Computed values

At the r2SCAN+rVV10 level, the reaction HfCp(NMe2)3 → C11H22HfN3* + H* (by C-H scission; HfCp(NMe2)3 = (cyclopentadienyl)tris(dimethylamido)hafnium) on clean Pt(111) (1.07 nm² surface unit cell) (remark: its electronic state is in doubt) shows a C–H separation at the saddle point for the bond that breaks of 1.53 angstrom and a lower bound on ν$_{imag}$ of the transition state of 902 cm⁻¹.